DFT results

HSE06 predicts that CrLi₂NaO₄ [I4̄2m, No. 121] has a calculated band gap of 2.2 eV.

HSEsol gives AgAlSe2 [P-4m2] (-1.5% biaxial strain in the (001) plane) a calculated band gap of 1.8 eV. As measured, unstrained AgAlSe2 (chalcopyrite, I-42d) has a band gap of 2.55 eV.

HSE06 predicts that FeSrSb₂O₆ [R3, No. 146] (on the lattice of CaFeSb2O6) has a calculated band gap of 2.3 eV.

PBE0 predicts that OsCl₄ [Cmmm, No. 65] has a calculated band gap of 2.8 eV.